| compound | functional | remark | result |
|---|---|---|---|
| film of NiTe2(0001) on MoSe2(0001) | r2SCAN+rVV10 with HSE06 band edges | this method failed a lab check: a barrier's change between two metals on one substrate | Schottky barrier Φn 0.67 eV; Schottky barrier Φp 0.73 eV |
| Ge2Sb2Te5(0001)/cubic CdS(111)A | r2SCAN+rVV10 | - | work per unit area to separate the interface into two free surfaces 0.38 J/m^2; shortest distance across the interface 3.18 angstrom; interface dipole barrier -0.44 eV |
| amorphous Ga0.7In0.3O1.09N0.27/GaN gate stack | r2SCAN | a learned potential made the glass | dielectric film density 5.682 g/cm³; high-frequency dielectric constant of the insulator 4.418 |
| amorphous HfSiO4 with a crystalline Ta3Ni overlayer, with 2 interfacial O atoms per nm² | r2SCAN | a learned potential made the glass | vacuum work function of the separated metal slab 4.394 eV; ideal work of separation with unrelaxed surfaces 2.426 J/m^2 |
| NaBr(100) grown on Mg2Sn(111) | r2SCAN+rVV10 with HSE06 band edges | - | Ev(NaBr) - Ev(Mg2Sn) -4.54 eV; Ec(NaBr) - Ec(Mg2Sn) 0.76 eV |
| Mo3P on an AlSb(110) substrate | r2SCAN with HSE06 band edges | this method failed its lab check | Schottky barrier Φn 0.94 eV; Schottky barrier Φp 0.63 eV |
| junction between Y0.5Bi0.5Sc0.5In0.5O3 and KNbO3, (001) orientation, at the in-plane lattice constant of Y0.5Bi0.5Sc0.5In0.5O3 | a dielectric-dependent hybrid + spin-orbit coupling | this method failed a lab check: barrier for electrons | Ec(KNbO3) - Ec(Y0.5Bi0.5Sc0.5In0.5O3) -2.005 eV |
| junction between In0.3125Al0.3125Ga0.375As and InxGa1−xAs (x = 0.25), (001) orientation, at the in-plane lattice constant of In0.625Ga0.375P | HSE06 + spin-orbit coupling | - | Ec(In0.25Ga0.75As) - Ec(In0.3125Al0.3125Ga0.375As) -0.289 eV; Ev(In0.3125Al0.3125Ga0.375As) - Ev(In0.25Ga0.75As) -0.144 eV; computed band gap of In0.3125Al0.3125Ga0.375As 1.342 eV; computed band gap of In0.25Ga0.75As 0.909 eV |